DFT results

amorphous In-Ga-Zn-O (In:Ga:Zn = 3:2:1), O atom (bonded to 2 Ga and 1 Zn at 1.86 to 1.93 Å), quenched sample no. 7, free of defects
functional: LAK on r²SCAN geometries
remark: such values missed their lab check; a learned potential made the glass
oxygen-17 quadrupolar coupling C_Q: 4.57 MHz

non-crystalline In-Zn oxide of metal composition In:Zn = 2:1, O atom (bonded to 2 In and 1 Zn; 3.04 Å from the defect) at an O vacancy (charge +2; the missing O was bonded to 3 In; nearest metals In at 2.3 Å, In at 2.3 Å, In at 2.4 Å, Zn at 3.1 Å and In at 3.6 Å)
functional: HSE06 on r²SCAN geometries
remark: such values missed their lab check; a learned potential made the glass
oxygen-17 quadrupolar coupling C_Q: 4.47 MHz

non-crystalline In-Zn oxide of metal composition In:Zn = 1:1, O atom (bonded to 2 In and 2 Zn; 3.13 Å from the defect) at an O vacancy (charge 0; the missing O was bonded to 4 In; nearest metals In at 1.4 Å, In at 2.0 Å, In at 2.4 Å, In at 2.5 Å and Zn at 3.3 Å)
functional: r2SCAN
remark: such values missed their lab check; a learned potential made the glass
oxygen-17 quadrupolar coupling C_Q: 2.52 MHz
asymmetry parameter of the nuclear quadrupole interaction: 0.89

Ga2O3 with an amorphous structure, O atom (bonded to 3 Ga; 2.62 Å from the defect) at an O vacancy holding two H (charge 0; as two H on metals; the missing O was bonded to 3 Ga; nearest metals Ga at 1.7 Å, Ga at 2.1 Å, Ga at 2.9 Å, Ga at 3.2 Å and Ga at 3.5 Å)
functional: LAK on r²SCAN geometries
remark: such values missed their lab check; a learned potential made the glass
oxygen-17 quadrupolar coupling C_Q: 4.98 MHz

amorphous In-Ga oxide (In:Ga = 1:5), O atom (bonded to 3 Ga at 1.86 to 1.91 Å), defect-free, quenched sample 3
functional: r²SCAN with semicore states
remark: such values missed their lab check; a learned potential made the glass
oxygen-17 quadrupolar coupling C_Q: 6.81 MHz

amorphous Ga-Zn oxide (Ga:Zn = 1:5), O atom (bonded to 4 Zn at 1.91 to 2.08 Å), defect-free, quenched sample 7
functional: r²SCAN with semicore states
remark: such values missed their lab check; a learned potential made the glass
oxygen-17 quadrupolar coupling C_Q: -1.63 MHz

amorphous In-Ga-Zn-O (In:Ga:Zn = 1:3:2), O atom (bonded to 1 In and 3 Zn at 1.94 to 2.17 Å), quenched sample no. 8, free of defects
functional: LAK on r²SCAN geometries
remark: such values missed their lab check; a learned potential made the glass
oxygen-17 quadrupolar coupling C_Q: -2.49 MHz

non-crystalline Ga-Zn oxide of metal composition Ga:Zn = 5:1, O atom (bonded to 4 Ga; 3.04 Å from the defect) at an O vacancy holding one H (charge -1; as H on metal; the missing O was bonded to 2 Ga and 1 Zn; nearest metals Ga at 1.4 Å, Ga at 1.8 Å, Zn at 2.8 Å, Ga at 3.2 Å and Ga at 3.3 Å)
functional: LAK on r²SCAN geometries
remark: such values missed their lab check; a learned potential made the glass; metals trap two of the electrons
oxygen-17 quadrupolar coupling C_Q: 2.32 MHz

amorphous In-Ga-Zn-O (In:Ga:Zn = 2:1:2), O atom (bonded to 3 In and 1 Ga at 1.85 to 2.44 Å), quenched sample no. 7, free of defects
functional: LAK on r²SCAN geometries
remark: such values missed their lab check; a learned potential made the glass
oxygen-17 quadrupolar coupling C_Q: 3.52 MHz

non-crystalline In-Zn oxide of metal composition In:Zn = 1:2, O atom (bonded to 1 In and 3 Zn; 3.31 Å from the defect) at an O vacancy holding one H (charge +1; as H on metal; the missing O was bonded to 4 Zn; nearest metals Zn at 1.8 Å, Zn at 1.8 Å, Zn at 2.0 Å, Zn at 2.4 Å and Zn at 3.1 Å)
functional: LAK on r²SCAN geometries
remark: such values missed their lab check; a learned potential made the glass
oxygen-17 quadrupolar coupling C_Q: -1.10 MHz

In2O3 with an amorphous structure, O atom (bonded to 4 In; 3.32 Å from the defect) at interstitial H (charge -1; as a hydroxyl; nearest metals In at 2.5 Å, In at 2.6 Å, In at 2.8 Å, In at 2.8 Å and In at 3.0 Å)
functional: LAK on r²SCAN geometries
remark: such values missed their lab check; a learned potential made the glass; it may ionize in a larger cell; metals trap two of the electrons, and in HSE06 such forms are almost never as stable as charge +1; includes a lasting rearrangement of the glass
oxygen-17 quadrupolar coupling C_Q: -1.75 MHz

non-crystalline Ga-Zn oxide of metal composition Ga:Zn = 2:1, O atom (bonded to 2 Ga and 1 Zn; 3.14 Å from the defect) at an O vacancy holding one H (charge -1; as H on metal; the missing O was bonded to 2 Ga and 1 Zn; nearest metals Ga at 1.7 Å, Zn at 2.0 Å, Ga at 2.5 Å, Zn at 3.0 Å and Ga at 3.1 Å)
functional: HSE06 on r²SCAN geometries
remark: such values missed their lab check; a learned potential made the glass; metals trap two of the electrons
oxygen-17 quadrupolar coupling C_Q: 5.64 MHz

amorphous In-Ga oxide (In:Ga = 1:1), O atom (bonded to 2 In and 1 Ga; 2.90 Å from the defect) at an O vacancy (charge 0; the missing O was bonded to 2 In and 2 Ga; nearest metals In at 2.0 Å, Ga at 2.0 Å, Ga at 2.4 Å, In at 2.9 Å and In at 3.4 Å)
functional: HSE06 on r²SCAN geometries
remark: such values missed their lab check; a learned potential made the glass; the sign means little, as η is near 1
oxygen-17 quadrupolar coupling C_Q: 5.38 MHz

non-crystalline In-Ga oxide of metal composition In:Ga = 2:1, O atom (bonded to 2 In and 2 Ga; 2.22 Å from the defect) at an O vacancy holding two H (charge +2; as one H on metal and a hydroxyl; the missing O was bonded to 1 In and 2 Ga; nearest metals Ga at 1.8 Å, Ga at 2.0 Å, In at 2.6 Å, In at 3.3 Å and In at 3.3 Å)
functional: LAK on r²SCAN geometries
remark: such values missed their lab check; a learned potential made the glass; includes a lasting rearrangement of the glass
oxygen-17 quadrupolar coupling C_Q: 1.43 MHz

amorphous In-Ga-Zn oxide (In:Ga:Zn = 3:1:1), O atom (bonded to 1 In, 1 Ga and 1 Zn at 1.87 to 2.13 Å), defect-free, quenched sample 7
functional: LAK on r²SCAN geometries
remark: such values missed their lab check; a learned potential made the glass
oxygen-17 quadrupolar coupling C_Q: 3.96 MHz

amorphous In-Ga-Zn-O (In:Ga:Zn = 1:3:6), O atom (neighbours Ga at 1.82 Å (which has 4 O), Zn at 1.91 Å (4 O), In at 2.17 Å (5 O); 2.77 Å from the defect) at interstitial H (charge -1; as H on metal; nearest metals In at 1.8 Å, Zn at 1.9 Å, Zn at 2.5 Å, Zn at 3.0 Å and Zn at 3.0 Å)
functional: r2SCAN
remark: such values missed their lab check; a learned potential made the glass; usually not the lowest form at this charge
oxygen-17 quadrupolar coupling C_Q: 4.52 MHz
asymmetry parameter of the nuclear quadrupole interaction: 0.26

amorphous In-Ga-Zn-O (In:Ga:Zn = 2:3:1), O atom (bonded to 1 In and 2 Ga; 3.08 Å from the defect) at an O vacancy holding one H (charge -1; as H on metal; the missing O was bonded to 1 In, 2 Ga and 1 Zn; nearest metals Ga at 1.6 Å, Ga at 1.8 Å, Zn at 2.5 Å, In at 2.8 Å and Ga at 3.3 Å)
functional: HSE06 on r²SCAN geometries
remark: such values missed their lab check; a learned potential made the glass; metals trap two of the electrons, and in HSE06 such forms are almost never as stable as charge +1
oxygen-17 quadrupolar coupling C_Q: 5.84 MHz

amorphous In-Ga-Zn oxide (In:Ga:Zn = 5:1:6), O atom (bonded to 2 In, 1 Ga and 1 Zn; 2.64 Å from the defect) at an O vacancy (charge 0; the missing O was bonded to 1 In, 1 Ga and 2 Zn; nearest metals Ga at 1.4 Å, Zn at 1.6 Å, Zn at 1.7 Å, In at 2.7 Å and Zn at 3.3 Å)
functional: HSE06 on r²SCAN geometries
remark: such values missed their lab check; a learned potential made the glass
oxygen-17 quadrupolar coupling C_Q: 3.61 MHz

low-density amorphous InGaZnO4 (5.53 g/cm³), O atom (bonded to 2 In and 2 Ga; 2.81 Å from the defect) at an O vacancy holding two H (charge 0; as two H on metals; the missing O was bonded to 3 In and 1 Ga; nearest metals Ga at 1.9 Å, In at 2.3 Å, In at 2.4 Å, In at 2.8 Å and Zn at 3.3 Å)
functional: HSE06 on r²SCAN geometries
remark: such values missed their lab check; a learned potential made the glass; includes a lasting rearrangement of the glass
oxygen-17 quadrupolar coupling C_Q: 3.61 MHz

non-crystalline In-Zn oxide of metal composition In:Zn = 5:1, O atom (bonded to 3 In and 1 Zn at 2.05 to 2.23 Å) (the lower in coupling of 2 such), quenched sample no. 7, free of defects
functional: LAK on r²SCAN geometries
remark: such values missed their lab check; a learned potential made the glass
oxygen-17 quadrupolar coupling C_Q: -2.10 MHz

non-crystalline Ga-Zn oxide of metal composition Ga:Zn = 1:1, O atom (bonded to 2 Ga and 1 Zn; 1.84 Å from the defect) at an O vacancy (charge +2; the missing O was bonded to 3 Ga; nearest metals Ga at 1.8 Å, Ga at 1.8 Å, Ga at 2.3 Å, Zn at 3.3 Å and Zn at 3.4 Å)
functional: r2SCAN
remark: such values missed their lab check; a learned potential made the glass; includes a lasting rearrangement of the glass
oxygen-17 quadrupolar coupling C_Q: 5.86 MHz
asymmetry parameter of the nuclear quadrupole interaction: 0.71

amorphous In-Ga-Zn-O (In:Ga:Zn = 1:4:1), O atom (bonded to 2 In and 1 Ga at 1.85 to 2.19 Å), quenched sample no. 6, free of defects
functional: LAK on r²SCAN geometries
remark: such values missed their lab check; a learned potential made the glass
oxygen-17 quadrupolar coupling C_Q: 4.80 MHz

amorphous In-Ga-Zn-O (In:Ga:Zn = 1:2:1), O atom (bonded to 2 Ga and 1 Zn at 1.86 to 2.02 Å), quenched sample no. 7, free of defects
functional: r²SCAN with semicore states
remark: such values missed their lab check; a learned potential made the glass; the sign means little, as η is near 1
oxygen-17 quadrupolar coupling C_Q: 3.59 MHz

amorphous In-Ga-Zn-O (In:Ga:Zn = 3:1:2), O atom (bonded to 3 In and 1 Zn; 3.57 Å from the defect) at an O vacancy (charge +2; the missing O was bonded to 4 In; nearest metals In at 2.3 Å, In at 2.4 Å, In at 2.5 Å, In at 2.6 Å and Ga at 3.5 Å)
functional: HSE06 on r²SCAN geometries
remark: such values missed their lab check; a learned potential made the glass
oxygen-17 quadrupolar coupling C_Q: -1.88 MHz

amorphous In-Ga oxide (In:Ga = 1:2), O atom (bonded to 2 In and 2 Ga; 2.78 Å from the defect) at interstitial H (charge -1; as H on metal; nearest metals Ga at 1.8 Å, In at 2.0 Å, In at 2.7 Å, Ga at 3.2 Å and In at 3.4 Å)
functional: LAK on r²SCAN geometries
remark: such values missed their lab check; a learned potential made the glass; usually not the lowest form at this charge
oxygen-17 quadrupolar coupling C_Q: -1.81 MHz